Computed values

Formula	Space group	System	Functional	Remark	Calculated lowest direct bandgap [eV]	measured
monoclinic Mg3ZnSe4	#12	-	rSCAN	-	1.691	-
tin diselenide	-	2D slab, biaxial in-plane strain ε = +6%	GGA-PBEsol	-	1.120	-
orthorhombic zinc germanium nitride	-	[001], [010] shear strain component = +1.5%	HSE06@PBE	-	3.263	ZnGeN2 (Pna21): band gap 3.4 eV (vapor-liquid-solid grown, photoluminescence)
orthorhombic GaAl4Sb5	#44	-	HSE06@PBE	-	1.735	Al0.8Ga0.2Sb (alloy, F-43m): band gap 1.49 eV (300 K, cast ingot, p-type 8.6e17 to 2.8e18 cm-3, optical)
rhombohedral ScGa2AlO6	#146	-	HSE03	-	5.282	-
half-Heusler YNiBi	F-43m	-	revPBE	-	0.543	-
tetragonal Cs2SiCl2F4	#139	+1% equibiaxial strain in (110)	HSE06@PBE	-	6.959	-
trigonal MoSeTe	#156	-	HSE06@PBE	doubtful: the step to a band edge, which was taken from another method's bands, may not hold here	0.819	-